Calculated properties

- monoclinic PtMn2Se6 in #12, temp. 600 K: r2SCAN+rVV10 median vg (heat carriers, lowest-κ direction) 1.1 km/s, median lifetime of heat-carrying phonons along the direction of lowest thermal conductivity 36 ps
- monoclinic Ba2VO9P2 in #15, temp. 300 K: r2SCAN+U median velocity of phonons carrying heat along the best-conducting direction 1.9 km/s, median heat-carrier lifetime in the most thermally conductive direction 1.4 ps
- tetragonal Zr3ScSb2 in #107, temp. 600 K: r²SCAN median vg (heat carriers, lowest-κ direction) 2.3 km/s, median lifetime of heat-carrying phonons along the direction of lowest thermal conductivity 19 ps
- hexagonal Ga4TeSe3 in #186, temp. 300 K: r2SCAN+rVV10 median velocity of phonons carrying heat along the best-conducting direction 1.6 km/s, median heat-carrier lifetime in the most thermally conductive direction 40 ps
- rhombohedral ScSiSe3 in #148, temp. 300 K: r2SCAN+rVV10 median vg (heat carriers, lowest-κ direction) 1.5 km/s, median lifetime of heat-carrying phonons along the direction of lowest thermal conductivity 54 ps
- rhombohedral sodium lutetium sulfide (NaLuS2) in #166, temp. 300 K: r²SCAN median velocity of phonons carrying heat along the best-conducting direction 1.6 km/s, median heat-carrier lifetime in the most thermally conductive direction 9.7 ps
- NiVO4 in C2/m, at 600 K: r2SCAN+U median vg (heat carriers, lowest-κ direction) 2.2 km/s, median lifetime of heat-carrying phonons along the direction of lowest thermal conductivity 5.5 ps
- triclinic Nb2CoS6 in #2, temp. 600 K: r2SCAN+rVV10 median vg (heat carriers, lowest-κ direction) 1.6 km/s, median lifetime of heat-carrying phonons along the direction of lowest thermal conductivity 19 ps
- monoclinic NbZnO3F in #12, temp. 300 K: r²SCAN median velocity of phonons carrying heat along the best-conducting direction 2.6 km/s, median heat-carrier lifetime in the most thermally conductive direction 5.0 ps
- monoclinic B3AsO6 in #5, temp. 300 K: r²SCAN median vg (heat carriers, lowest-κ direction) 2.2 km/s, median lifetime of heat-carrying phonons along the direction of lowest thermal conductivity 2.6 ps
- trigonal Pt2AgSe3 in #164, temp. 600 K: r²SCAN median velocity of phonons carrying heat along the best-conducting direction 1.3 km/s, median heat-carrier lifetime in the most thermally conductive direction 4.2 ps
- rhombohedral scandium chloride (ScCl3) in #148, temp. 300 K: r2SCAN+rVV10 median vg (heat carriers, lowest-κ direction) 1.5 km/s, median lifetime of heat-carrying phonons along the direction of lowest thermal conductivity 9.3 ps